C14 Laves phase NbFe2 (P63/mmc), +1% biaxial strain in the (0001) plane / DFT (PBE) / theoretical bandgap: 0.00 eV